revTPSS gives intermetallic Y2AlCo2Ir [#12] (remark: doubtful: it includes the strain energy of another functional's geometry) a formation energy from the elements of -0.5 eV/atom.
DFT (r2SCAN) predicts that the Vac(Ba)^0 defect (site 2 of 2) in barium yttrium iron oxide (Ba3YFe2O9) [#164] (calculated in a cell of 30 atoms) has an average outward breathing displacement of the defect's nearest neighbours of 0.033 Å and a maximum host-atom displacement Δr_max of 0.124 Å.
WC predicts that the (110) surface of chalcopyrite zinc germanium dinitride (t_film = 9.6 Å) (remark: doubtful: it includes the strain energy of another functional's geometry) has a γ_surf of 1.9 J/m^2.
HISS gives the (001) surface of hafnium zirconium copper silicide (HfZrCuSi4) [#63] (t_film = 7.3 Å) a workfunction of 4.4 eV.
PET-OMat-S (machine-learned potential) predicts that Cd2Hg3Se2TeS2 [#6] has an atomic volume of 30 Å3/atom.
SOGGA gives Ra2Mg2SbPH2 [Pm] an electron band mass of 0.31 m_0.
BEEF-vdW predicts that S substituting for N (next to 6 Nb) in HfTa2Nb3N6 [P-6m2] (1 in 24) has a density of states within about 0.4 eV of the Fermi energy of 0.241 states/eV per atom.
vdW-DF-C09 predicts that hafnium platinum silicide (HfPt2Si2) [#139] (remark: doubtful: it includes the strain energy of another functional's geometry) has a formation energy from the elements of -0.7 eV/atom.
DFT-LDA predicts that potassium thallium bromide (KTl2Br3) [#71] (remark: doubtful) has an electron band mass of 0.66 m_0.
DFT (PBEsol) predicts that the Vac(N)^0 defect (site 3 of 3) in B5N3P2 [#160] (calculated in a cell of 40 atoms) has a density of states within about 0.4 eV of the Fermi energy of 0.050 states/eV per atom.
DFT (r2SCAN) gives the (100) surface of intermetallic Ta5Mo4 [#139] (t_film = 19.3 Å) a mean nearest-neighbour distance of 2.718 Å, a film thickness t from the outermost nuclear positions of 17.86 Å and a shortest nearest-neighbor distance of 2.564 Å.
DFT (PBEsol) gives a neutral Mo vacancy (12-fold site) in WMo [R3] (32-atom cell) a density of states within about 0.4 eV of the Fermi energy of 0.606 states/eV per atom.